OH-terminated α-cristobalite SiO2(101), 4.9 single SiOH/nm², reaction O-Co(EtCp)* + H2O → O-Co(OH)* + EtCpH (co-reactant's ligand exchange; following O-H* + Co(EtCp)2 → O-Co(EtCp)* + EtCpH; the grafted Co is bonded to one O and one OH of the surface), 1.63 nm² cell by transition-state theory on ωB97M-V//r2SCAN+rVV10 (remark: r2SCAN+rVV10 missed its lab check on barriers; a spin crossing wasn't calculated; the products lie above the transition state) -> log10 of the gas-surface reaction rate in s⁻¹ per free site at a reactant gas pressure of 1 Torr and 100 °C -3.0, log10 of the gas-surface reaction rate in s⁻¹ per free site at a reactant gas pressure of 1 Torr and 200 °C -1.9, log10 of the gas-surface reaction rate in s⁻¹ per free site at a reactant gas pressure of 1 Torr and 300 °C -1.2, log10 of the gas-surface reaction rate in s⁻¹ per free site at a reactant gas pressure of 1 Torr and 400 °C -0.7